Computed values

crystal & space group & case & functional & remark & result \\
\hline
RuZrTaN$_{2}$ & R3m & - & r²SCAN & - & ρ 10.78 g cm⁻³; average nearest-neighbor distance 2.139 Å; cell length a 3.125 Å; c 21.93 Å; average nearest-neighbor distance at the 3-coordinate Ta site 2.193 Å \\
RuCu$_{5}$Al$_{4}$ & P3m1 & - & PBEsol & - & volume per atom 13.2 A^3/atom \\
rhombohedral IrI3 & No. 148 & - & vdW-DF-cx & - & heat of formation -0.52 eV atom⁻¹ \\
MnFeGe$_{2}$ & P4/mmm & in the unit cell of MnFeSi$_{2}$ & PBEsol & - & K$_{0}$ 359 GPa \\
Pb3CdSe4 & P4/mmm & -4.5% uniaxial strain along [110] & GFN1-xTB (tight binding) & - & volume per atom 24.9 A^3/atom \\
hexagonal Sb$_{2}$Te & - & - & HSE06+D3(BJ) & - & volume per atom 29.6 A^3/atom \\
Sn3Si2 & R-3m & at 0.5 GPa & optPBE-vdW & - & density of electronic states g(E) within roughly 0.2 eV on either side of the Fermi level 0.057 states/eV per atom \\
Pb2YFe3O8 & P4/mmm & - & PET-OMat-S (machine-learned potential) & - & softest optical mode frequency at q = 0 (negative if unstable) -63.62 cm⁻¹ \\
Cu$_{2}$SiS$_{4}$ & I$\bar{4}$2m & - & MACE-MPA-0 (machine-learned potential) & doubtful: it relaxed to a cell whose proportions differ from the given one's by over 8% & K$_{0}$ 40 GPa \\
Fe$_{2}$PtCu$_{8}$ & C2/m & - & r²SCAN & - & theoretical band gap E$_{g}$ 0.00 eV \\
Al$_{2}$InAs$_{3}$ & Cmc2$_{1}$ & - & PBEsol & - & volume per atom 24.5 A^3/atom \\
Fe$_{2}$CoPt$_{2}$Ni & P4mm & - & r²SCAN & - & elastic modulus C$_{13}$ 165.4 GPa; elastic modulus C$_{33}$ 287.3 GPa; elastic modulus C$_{44}$ 110.3 GPa; largest atomic spin magnetic moment 3.243 μ_B; Hill-averaged Poisson ratio 0.313; v$_{L}$ (polycrystal) 4.972 km/s \\